r2SCAN meta-GGA gives a Ba2Sr2Ca3(001) slab (P-1, #2) (17.4 Å film) a work function Φ of 2.7 eV. HISS gives Cu substituting for Si in Sc5Si3 (P63/mcm) (1 in 12) a density of electronic states g(E) within roughly 0.4 eV on either side of the Fermi level of 0.481 states/eV per atom. rev-vdW-DF2 predicts that an Ag2In3(100) slab (C2/m, #12) (4.5 Å film) has a work function Φ of 4.2 eV. PET-MAD-S 1.6 (machine-learned potential) predicts that a silicon substitutional on indium (site 1 of 3) in In5Sn3 (P4/mmm, #123) (1 in 20) has an energy of substitution of 1.3 eV.